DFT results

Q: What does DD-r2SCAN give for a nearest-neighbor H_i–V_Sb pair in zincblende GaSb (lowest-energy structure taken separately for each charge) (remark: not checked against measurements)?
A: The ΔV_rel (q = +2, E_F = E_V) is 17.1 Å3, the V_rel (q = +2, E_F = CBM) is 63.5 Å3, the gradient of formation energy against tensile biaxial strain, (001) plane, charge +2, p-type limit (E_F at VBM) is -68 meV/%, the minimum ∂E_form/∂ε over orientations, uniaxial tension along [110] with lateral relaxation, charge state +2, Fermi level at E_v is -36 meV/% and the maximum strain derivative of the defect formation energy over orientations, uniaxial tension along [110], charge state +2, Fermi level at the VBM is -30 meV/%.

Task: estimate the HISS result for the S_O substitutional defect near the interface of amorphous SiO2 on 1L MoS2 (7.0 Å into the amorphous SiO2 from interface 2, at a site bonded to 2 Si, Fermi level at the VBM of monolayer MoS2, against orthorhombic S8 and O2 molecules) (remark: one site in one model; not checked against measurements).
Answer: defect formation energy in charge state 0 3.57 eV

Task: estimate the r²SCAN result for heavily doped AlSb (F-43m) with 1.56% substitution of Sb by Se ([Se] = 2.7×10²⁰ cm⁻³) (periodic dopant array, charge state q = 0, cell fixed to the undoped r2SCAN+rVV10 lattice, no SOC) (remark: not checked against measurements; its carriers are neither clearly free nor bound).
Answer: position of the L conduction-band minimum relative to E_c before doping 0.229 eV and Γ-valley offset from the conduction band edge in the undoped material 0.626 eV

Q: What does B3LYP-D4/C-PCM with no outer waters give for [Mn(C2H7NO)2(H2O)2]²⁺ in aqueous solution (distorted octahedral, sextet, ligand bound by 2 alcohol OH and 2 amine N, protonated at coordinated alcohol O ×2; ligand, in any protonation state: ethanolamine)?
A: The bond length d(Mn–N) to the amine donor is 2.235 Å, the bond length from Mn to the ligand's alcohol OH is 2.272 Å and the Mn–OH2 bond length is 2.227 Å.